Simulation summary

Task: estimate the PBEsol result for Ag4In5 (C2/m).
Answer: lowest zone-centre optic mode frequency (negative when imaginary) 31.17 cm-1

Task: estimate the PET-OMAD-S+D3(BJ) (machine-learned potential) result for BaGaAlSe4 (P4/nbm).
Answer: E_form -1.14 eV atom⁻¹

Q: What does LDA give for N substituting for Se in 2H-NbSe2 (P63/mmc) (1 in 16) (remark: doubtful: the cells may differ in a second way, such as a distortion that only some of them made, so their differences needn't come from the stated change)?
A: The near-Fermi-level density of states (DOS, window half-width ≈ 0.4 eV) is 0.688 states/eV per atom.

Task: estimate the HSE06 result for LaIr4Ge6 (001) (I-42m, No. 121) (13.4-Å-thick slab).
Answer: near-Fermi-level density of states (DOS, window half-width ≈ 0.2 eV) 0.415 states/eV per atom

Task: estimate the r²SCAN result for Sc-site Y (Y_Sc) in Sc2HfN2 (R-3m, No. 166) (on 1 of 14 sublattice sites).
Answer: near-Fermi-level density of states (DOS, window half-width ≈ 0.4 eV) 0.527 states/eV per atom

Task: estimate the r2SCAN+rVV10 result for KMnVF6 (11-20) (P312, No. 149) (5.5-Å-thick slab).
Answer: ionization energy 4.71 eV

Task: estimate the TPSS result for RuAl2 (I4/mmm, No. 139).
Answer: calculated occupied-unoccupied gap 0.000 eV

Q: What does M05-2X give for a neutral In-on-Ga antisite (site 2 of 2) in InGa2Al5As8 (Cm) (32-atom cell)?
A: The calculated widest gap in the density of states around E_F is 3.844 eV and the calculated occupied-unoccupied gap is 3.844 eV.